Simulation summary

Compound, Symmetry, Method, Remark, Result
V4NiZn, P4/mmm, HSE06, doubtful: the cell is unstable against strain in DFT, elastic constant C11 352.6 GPa; elastic constant C12 119.6 GPa; elastic constant C13 100.2 GPa; elastic constant C33 346.4 GPa; elastic constant C44 77.00 GPa
Co4FeNi3, Im-3m, MEAM (force field), doubtful: the cell is unstable against strain in DFT, elastic constant C11 177.2 GPa; elastic constant C12 217.3 GPa; elastic constant C44 145.5 GPa
TiAuSi2, P4/mmm, PBEsol, doubtful: the cell is unstable against strain in DFT, elastic constant C11 145.5 GPa; elastic constant C12 185.4 GPa; elastic constant C13 113.1 GPa; elastic constant C33 225.9 GPa; elastic constant C44 40.47 GPa
HfSi₂C₃, P3m1, MACE-MPA-0 (machine-learned potential), doubtful: the cell is unstable against strain in DFT, elastic constant C11 253.0 GPa; elastic constant C12 141.9 GPa; elastic constant C13 86.53 GPa; elastic constant C33 316.4 GPa; elastic constant C44 -71.07 GPa